Simulation summary

Compound  Symmetry  Functional  Remark  Result  expt.
Hf2Zr2CN3  P-3m1  WC  -  mean atomic volume 11.9 Å^3/atom  -
Be2Zn4S2TeSe3  C2  DFT-LDA  -  calculated energy gap 1.53 eV  -
YTiNO2  I212121  DFT (PBEsol)  -  compression modulus 202 GPa  -
Mn2N  Pnnm  HSE06 hybrid DFT  -  highest spin moment of any atom 3.250 μ_B  Mn2N (orthorhombic, Pbcn): ordered moment = 1.6 μB (for Mn, 120 K)
Sn2Ge2SeS2Te  Pm  r²SCAN+rVV10  -  direction-averaged hole mass mh (harmonic mean) 0.642 m_0; maximum zone-centre vibrational frequency of the computational cell 294.2 cm^-1; formation energy referenced to the Pm phases of Sn2Ge2Se3Te and Sn2Ge2S3Te 0.555 meV per atom  -
potassium phosphide  P6_3/mmc  TM  -  mean atomic volume 34.2 Å^3/atom  -
La2RuP  Amm2  PET-OMAD-S (machine-learned potential)  doubtful: it relaxed to a cell whose proportions differ from the given one's by over 8%  lowest zone-centre optic mode frequency (negative when imaginary) 51.63 cm^-1  -
MgCdZn2Te2Se2  C2  r2SCAN meta-GGA  -  average high-frequency dielectric constant 6.431; mean long-wavelength refractive index 2.536  -